- 4H-SiC, Mg$_\text{Si}$–Si$_\text{C}$ center, 4H polytype, charge +1, spin 1/2, on the hexagonal site of Si and the quasi-cubic site of C, about Cs symmetry, nucleus: C with 3 Si at 1.87 to 1.99 Å and 1 Mg at 2.14 Å, 2.33 Å from the atom with the most spin, mean of 2 alike: DD-PBE0 on HSE06 geometries (remark: this charge is never the stable one) A$_{iso}$(¹³C) 36.6 MHz, ¹³C anisotropic hyperfine parameter b (A∥ = a + 2b) 6.84 MHz, Voronoi spin population of the atom 0.071 electrons